DFT results

compound & case & method & remark & ¹¹⁵In NMR quadrupolar coupling parameter C_Q [MHz] \\
\hline
a-InGaZnO₄ & In atom (bonded to 6 O; 3.98 Å from the defect) at an O vacancy holding two H (charge 0; as two H on metals; the missing O was bonded to 3 In and 1 Zn; nearest metals In at 2.1 Å, In at 2.3 Å, Zn at 2.3 Å, In at 2.4 Å and Zn at 2.9 Å) & HSE06 on r²SCAN geometries & such values missed their lab check, which had only other elements; a learned potential made the glass; includes a lasting rearrangement of the glass & -126 \\